Computed values

DFT-r2SCAN gives a (112)-oriented surface of Al7Ti3 (space group P-4m2) a surface energy of 1.81 J/m².

DFT-r2SCAN predicts that SnCu2BaS4 (space group I222) has a density of 4.35 g/cm³, an energy above competing phases of 36 meV/atom and a cohesive energy of 4.04 eV/atom. Experimentally, SnCu2BaS4 (trigonal, P31) has a density of 4.616 g/cm³ (X-ray density from lattice parameters).

DFT-r2SCAN gives Al3Ga5Be4O16 (space group P-1) an energy of formation of -2.68 eV per atom.

DFT-r2SCAN gives Cu2Li2SiTe4 (space group Pnma) an energy of formation of -0.42 eV per atom.

DFT-r2SCAN gives Tc3NiPd2 (space group Pmmn) an energy of formation of -0.07 eV per atom.

DFT-r2SCAN gives TiWCo6 (space group Fm-3m) a largest atomic moment of 0.87 μB, a magnetisation of 0.47 T and a size of the spin polarisation at Fermi level of 91 %.

r2SCAN+rVV10 predicts that Ga2BaSe4 (space group I422) has a density of 4.93 g/cm³, an energy above competing phases of 8 meV/atom and a cohesive energy of 3.99 eV/atom. In experiments on Ga2BaSe4 (SrAl2Se4 type, Cccm), the density is 4.78 g/cm³ (directly measured density).

DFT-r2SCAN predicts that a (001)-oriented surface of Al6Ga3Hg4Pd3Ir8 (space group Pmm2) has a surface energy of 0.38 J/m².

HSE06 with spin-orbit coupling where it matters, averaged at 300 K, over all directions predicts that Be4Zn2CdMgTe8 (space group P1) has a mean hole mass in HSE06 of 0.48 mₑ.

G0W0 with spin-orbit coupling predicts that CaPbMg14Te16 (space group Pmm2) has a computed band gap of 2.48 eV.

r2SCAN+rVV10 gives Ni11Ge3Se2 (space group I4/mmm) (remark: the magnetic order is undecided) a largest atomic moment of 0.26 μB, a magnetisation of 0.00 T, a size of the spin polarisation at Fermi level of 0.00 % and a lead of parallel spins over the best other order of -0.8 meV per magnetic atom.

vdW-DF3-opt2 predicts that LuSbBr3 (space group P-3) has a density of 5.32 g/cm³ and an energy above competing phases of 27 meV/atom.

DFT-r2SCAN predicts that CoNi4Be2Bi (space group P4/nmm) has a largest atomic moment of 1.77 μB, a magnetisation of 0.00 T, a size of the spin polarisation at Fermi level of 0.00 % and a lead of parallel spins over the best other order of -14 meV per magnetic atom.

a search for hops corrected in HSE06 (with a learned potential, which alone relaxed some or all structures) gives Hf4CaO9 (space group P-1) (ion: Cu, by: interstitial, directions: 1) (remark: here with no correction for the supercell's size) a migration barrier for interstitial Cu along the easiest path, by HSE06 of 1.41 eV.

r2SCAN+rVV10 predicts that ZnMg3N2F2 (space group Imm2) has a volume of 10.8 Å³ per atom.

the study of a defect (r2SCAN, against HSE06's band edges) gives P_S in Ga2S3 (space group P6_3cm) a defect's formation energy in mid-gap, under the growth that favours it of 0.87 eV.

DFT-r2SCAN gives Ta2Ce2C3 (space group C2/m) a net moment of 0.00 μB per atom.

DFT-PBEsol predicts that inverse perovskite SnLa3N has a volume of 25.6 Å³ per atom.

DFT-r2SCAN predicts that the (112) surface of TiRh2Cu (space group P42/mmc) has a work function of 4.83 eV.

DFT-r2SCAN gives a (112)-oriented surface of RuK4Sb3F24 (space group Pmmm) a surface energy of 0.12 J/m².

DFT-r2SCAN predicts that LaAg7Zn5 (space group Imm2) has a computed band gap of 0.00 eV.

r2SCAN+rVV10 predicts that a (11-1)-oriented surface of Zn2Cd2Te3Se (space group C2) has a semilocal electron affinity of 4.08 eV and a semilocal ionisation energy of 5.48 eV.

DFT-r2SCAN gives Ti4NaSiN3 (space group Cmcm) a largest atomic moment of 0.07 μB, a magnetisation of 0.02 T and a size of the spin polarisation at Fermi level of 14 %.

r2SCAN+rVV10, against HSE06's band edges gives Li_Zn in ZnSeO3 (space group Pnma) a dopant acceptor level above the valence-band top of 0.77 eV and a defect's deepest level, from the nearer band edge of 0.77 eV.

DFT-r2SCAN predicts that Rh5Ge3 (space group Pbam) has a density of 10.72 g/cm³, an energy above competing phases of 25 meV/atom, a cohesive energy of 5.33 eV/atom and a states at Fermi level of 0.61 per eV per atom. Experimentally, it has a density of 10.6 g/cm³ (experimental, not X-ray).

DFT-r2SCAN predicts that CdTb2Te4 (space group Fd-3m) has a volume of 35.8 Å³ per atom.

r2SCAN+rVV10 gives Ga3Hf6Ge6SiTe2 (space group Imm2) a density of 9.94 g/cm³, an energy above competing phases of 30 meV/atom, a cohesive energy of 5.24 eV/atom and a states at Fermi level of 0.29 per eV per atom.

r2SCAN+rVV10 gives TlCsBr4 (space group P2_1/c) a volume of 36.8 Å³ per atom.

r2SCAN+rVV10 gives BiNa3Se4 (space group I-43m) a volume of 25.9 Å³ per atom.

DFT-r2SCAN predicts that Tl2Mg12Cd4InAlSe18 (space group Pm) has a computed band gap of 1.67 eV.

the study of a defect (r2SCAN, against HSE06's band edges) predicts that interstitial F in Al2TiO5 (space group C2/c) has a defect's formation energy in mid-gap, under the growth that favours it of 3.91 eV and a mid-gap cost of interstitial F from its element of 0.95 eV.

r2SCAN+rVV10 predicts that a (104)-oriented surface of P2O3 (space group P2_1) has a surface energy of 0.77 J/m².